{"compound": "HfO2", "space_group": "Pca21", "system": "Si on Hf's site next to Si on Hf's site, charge +1, spin 1/2, about C1 symmetry, nucleus: O with 1 Si at 1.81 Å and 2 Hf at 2.32 to 2.65 Å, with the most spin", "method": "PBEsol on HSE06 geometries", "remark": "a lower, rearranged state exists; the electron may be partly the host's own", "¹⁷O A_iso [MHz]": -27.8, "anisotropic part b of the ¹⁷O hyperfine interaction (A∥ = a_iso + 2b) [MHz]": -89.7, "¹⁷O quadrupole coupling constant [MHz]": -7.16, "∫(ρ↑ − ρ↓) dV over the atom's Voronoi cell [electrons]": 0.572}